DFT results

* Pb2Ru in P4/mmm, #123: WC calculated band gap 0.00 eV
* tetragonal palladium(II) fluoride, input structure in space group 58, Pnnm: r2SCAN calculated band gap 0.00 eV
* Ni8B3C in P422, #89, biaxially strained by +2.4% in the (110) plane, cell otherwise fixed: HISS calculated band gap 0.00 eV
* Y2ZnSnO6 in C2/m, on the lattice of Y2ZnPtO6: PBEsol calculated band gap 2.75 eV